Crystal	Case	Theory	²⁷Al quadrupolar coupling constant [MHz]	Voronoi atomic spin population ρ [electrons]
aluminium nitride (AlN)	Tc-on-Al substitution, charge -2, spin 2, about Cs symmetry, nucleus: Al with 4 N at 1.82 to 1.91 Å, 3.33 Å from the atom with the most spin, mean of 2 alike	DD-PBE0 on HSE06 geometries	-5.48	0.010